{"formula": "Sc2GeSe", "sg": "R-3m", "xc": "r2SCAN+rVV10", "net magnetic moment μ [Bohr magnetons per atom]": 0.00}
{"formula": "Gd3Ga5O12", "sg": "Ia-3d", "case": "N_i", "xc": "r²SCAN", "binding energy (BE) of one additional N atom [eV]": -4.52, "volume change on inserting one N atom [Å3]": 11.3, "M_tot(host cell + one N atom) − M_tot(host cell) [μ_B]": 1}
{"formula": "kawazulite (Bi2Te2Se)", "xc": "r2SCAN+D4", "net magnetic moment μ [Bohr magnetons per atom]": 0.00}
{"formula": "Hg7Cd24TaTe32", "sg": "P-42m", "xc": "r2SCAN+rVV10", "remark": "the magnetic order is undecided", "net magnetic moment μ [Bohr magnetons per atom]": 0.03}